Simulation summary

formula	symmetry	system	experiment	method	remark	result
TaNbPt4Al6	I4/mmm	-	-	DFT-HSE06	-	density of states within about 0.4 eV of the Fermi energy 0.275 states/eV per atom
Ti4MoWAl6	C2/m	uniaxially strained by -0.8% along [010]	-	optB88-vdW	-	density of states within about 0.4 eV of the Fermi energy 0.637 states/eV per atom
Pt3TeS2Se3	Cm	-	-	DFT-PBEsol	-	density of states within about 0.4 eV of the Fermi energy 0.234 states/eV per atom
B2 VFe	-	-	ordered moment = 0.9 μB (for Fe, ordered alloy, sublattice average, slight atomic disorder, neutron diffraction)	DFT-r2SCAN	doubtful	density of states within about 0.4 eV of the Fermi energy 0.931 states/eV per atom; spin polarization ratio near the Fermi energy 23.80 %; maximum zone-centre vibrational frequency of the computational cell 303.3 cm-1; highest spin moment of any atom 2.465 μB